Simulation summary

1T-SnSe2, two-dimensional structure, number of layers: 4 by MS2 → CBM effective mass 0.32 m_e
cubic ordered RbCd0.5Hg0.5F3 (Fm-3m, cubic) by WC → CBM effective mass 0.41 m_e
trigonal BiTeI (P3m1, trigonal), two-dimensional structure, 1L by PBEsol+D3(BJ) → CBM effective mass 0.19 m_e
monoclinic BiSb5Te9 (Cm, monoclinic), two-dimensional structure, 1L by PBE+D3(BJ) → CBM effective mass 0.10 m_e
monoclinic Bi4Sb2Te9 (C2/m, monoclinic) by r²SCAN+D3(BJ) → CBM effective mass 0.13 m_e
rhombohedral NbAu3SeS3 (R3m, rhombohedral) by DFT (PBE) → CBM effective mass 0.23 m_e
monoclinic ordered Ga0.75Al0.125In0.125N (Cm, monoclinic) by DFT (PBEsol) → CBM effective mass 0.17 m_e
monoclinic HgZn2Mg3O6 (C2, monoclinic) by revPBE+D3(BJ) → CBM effective mass 0.24 m_e
hexagonal ordered In0.5Ga0.5Se (P63mc, hexagonal) by rSCAN → CBM effective mass 0.11 m_e
monoclinic AuGaS3 (Cc, monoclinic) by DFT (PBE) → CBM effective mass 0.82 m_e
orthorhombic ordered PbS0.8Se0.2 (Immm, orthorhombic) by DFT (PBE) (remark: doubtful) → CBM effective mass 0.15 m_e
r-BN, two-dimensional structure, number of layers: 3 by DFT (PBEsol) → CBM effective mass 0.49 m_e
trigonal Ca2BaF6 (P-3m1, trigonal) by DFT (PBEsol) → CBM effective mass 0.52 m_e
Na4Mg2Se3S (Fmm2) by DFT (PBEsol) → CBM effective mass 0.25 m_e
cubic ordered Na2Mo0.5W0.5O4 (F-43m, cubic) by optB88-vdW (remark: doubtful) → CBM effective mass 7.00 m_e
Pb4Sn2SeSTe4 (Cm) by DFT (PBE) → CBM effective mass 0.15 m_e
orthorhombic ordered W0.5Mo0.5O3 (Pmn21, orthorhombic) by DFT (r2SCAN) → CBM effective mass 0.82 m_e
monoclinic AlInO3 (C2/m, monoclinic) by DFT (PBE) → CBM effective mass 0.29 m_e
hexagonal GaI3O9 (P63, hexagonal) by DFT (PBEsol) → CBM effective mass 0.69 m_e
hexagonal ordered Si0.5Ge0.5O2 (P63, hexagonal) by DFT (PBE) → CBM effective mass 0.55 m_e
orthorhombic Au3AgCs4O4 (Fmm2, orthorhombic) by PBE+D3(BJ) → CBM effective mass 0.39 m_e
cubic ordered AgI0.75Br0.25 (Pm-3m, cubic) by GFN1-xTB (tight binding) → CBM effective mass 0.41 m_e
monoclinic ordered Al0.5Ga0.5Sb (Cm, monoclinic) by PBE+D3(BJ) → CBM effective mass 0.05 m_e
monoclinic Ga2InSb3 (Cm, monoclinic) by DFT (r2SCAN) (remark: doubtful: the gap is so narrow that the bands may be inverted) → CBM effective mass 0.02 m_e
La4N3H3 (P2/m) by DFT (PBE) (remark: doubtful) → CBM effective mass 0.57 m_e
monoclinic ordered Cd0.75Zn0.25Se0.25S0.25Te0.5 (Cm, monoclinic) by DFT (PBEsol) → CBM effective mass 0.06 m_e
rhombohedral Tl2O (R-3m, rhombohedral) by PBE+D3(BJ) → CBM effective mass 0.15 m_e
hexagonal ordered GaSe0.5S0.5 (P63mc, hexagonal) by r²SCAN+D3(BJ) → CBM effective mass 0.47 m_e
VCrO2Cl2 (Pmm2) by LDA+U → CBM effective mass 2.29 m_e
tetragonal ordered Al0.5In0.25Ga0.25Sb (P-42m, tetragonal) by DFT (LDA) (remark: doubtful: the gap is so narrow that the bands may be inverted) → CBM effective mass 0.11 m_e
monoclinic AlGaYN3 (P21, monoclinic) by DFT (PBE) → CBM effective mass 0.69 m_e
triclinic ordered Sn0.5Si0.25Ge0.25O2 (P1, triclinic) by mBJ → CBM effective mass 0.86 m_e